Computed values

the reaction Ru(Me-amd)2(CO)2* → Ru(CH3NC(CH3)NCH2)(Me-amd)(CO)2* + H* on Ru(0001) precovered with 23.9 B per nm² (1.59 nm² cell, Me-amd: N,N'-dimethylacetamidinate) was studied in harmonic transition-state theory on RPBE//rev-vdW-DF2 (remark: the surface itself rearranges; the saddle has no imaginary mode on a rigid slab; the search may have missed a lower arrangement of the layer; may be too fast, as any rise to the separated fragments isn't counted), where its log10 k_fwd (s⁻¹) at 200 °C equals 2.3, its log10 k_fwd (s⁻¹) at 300 °C equals 4.0 and its log10 k_fwd (s⁻¹) at 400 °C equals 5.1. Within harmonic transition-state theory on optB88-vdW//rev-vdW-DF2, the CCCHC(O)CO* fragmentation step giving CCCHCO* + CO* on an Rh(100) slab (remark: the same calculation in rev-vdW-DF2 missed its lab check on barriers) is found to have a log10 k_fwd (s⁻¹) at 200 °C of 10.8, a log10 k_fwd (s⁻¹) at 300 °C of 11.3, a log10 k_fwd (s⁻¹) at 400 °C of 11.6 and a log10 of the site-normalized backward rate constant in s⁻¹ at unit coverages, 300 °C of 1.1.